{"formula": "La6PdI8", "sg": "R-3, No. 148", "xc": "r²SCAN+rVV10", "formation energy [eV per atom]": -1.40}